## antiparallel bilayer of GaS on H-MoTe2 in AbA CbbC stacking, stacking notation starts at the bottom, capitals mark anions, common in-plane lattice imposed on the layers
r2SCAN+rVV10 results
remark: not checked against measurements
energy relative to AbA BaaB stacking: 13.47 meV per unit cell
interlayer separation measured between the facing planes of atoms: 3.455 Å
electrostatic potential of the top vacuum region relative to the bottom one: 39.6 mV
interlayer shear mode (SM) frequency for rigid layers: 12.4 1/cm
rigid-layer breathing mode frequency: 25.0 1/cm
transferred electron density Δn (bottom layer → top layer): -0.53 ×10¹² cm⁻²

## amorphous Ta2O5 with 4.7×10¹⁴ OH/cm², reaction O-H* + MoOF4 → O-MoOF3* + HF, A = 1.27 nm² per cell
optB88-vdW//r2SCAN+rVV10 results
remark: not checked against measurements; one patch of a glass that a learned potential made; the slab has a lower form
E(adsorbed products) − E(separated reactants): -1.82 eV
overall reaction energy, separated reactants to separated products: -1.11 eV
product desorption energy: 0.71 eV

## Sn-substitutional Mg in freestanding ML 1T-SnSe2
r2SCAN+rVV10+SOC results
remark: one charge is never the lowest in HSE06 (negative U); such values missed their lab check
(0/−) defect level above the top of the valence band: 1.00 eV
(0/−) defect level below the bottom of the conduction band: 0.08 eV
vacuum-aligned ε(0/-1): -5.30 eV
(−/2−) defect level above the top of the valence band: 1.02 eV
(−/2−) defect level below the bottom of the conduction band: 0.06 eV
vacuum-aligned ε(-1/-2): -5.27 eV

## alpha-quartz SiO2 in P3221, Nb on Si's site
HSE06 results
remark: less sure for a partly filled d or f shell; the host's gap may be too narrow; this method missed its lab check
(+/0) defect level above the top of the valence band: 4.72 eV
(+/0) defect level below the bottom of the conduction band: 3.11 eV

## gas-phase reaction Zr(NMe2)3(NiPr2) → Zr(NHiPr)(NMe2)3 + propene
ωB97M-V//PBE0-D3(BJ) results
remark: not checked against measurements
reaction enthalpy ΔHr at T = 298 K: 73.8 kJ/mol
Gibbs free energy of reaction at 298 K and 1 bar: 15 kJ/mol
Gibbs free energy of reaction at 500 K and 1 bar: -26 kJ/mol
Gibbs free energy of reaction at 700 K and 1 bar: -66 kJ/mol

## clean W(110), ordered monolayer of the thiol C7H8S (R-SH → RS* + ½ H2, R = benzyl), 4.04 molecules/nm², 2 per cell
rev-vdW-DF2 results
remark: this kind of calculation missed its lab check
monolayer height, measured from the uncoated surface's highest atom to the molecules' highest atom with H omitted: 6.6 Å

## reaction Ru(C2H5)* + O* → Ru(C2H4)* + OH* on the Ru(0001) surface
RPBE//rev-vdW-DF2 results
activation energy Ea (reference: reactants adsorbed separately): 1.14 eV

## wurtzite GaN with Li on 4.17% of the cation sites and Si on 8.33% of the cation sites, stress-free, one quasi-random Ga42Si4Li2N48 cell
LDA results
remark: not checked against measurements
c-axis longitudinal speed of sound under open-circuit conditions: 8.27 km/s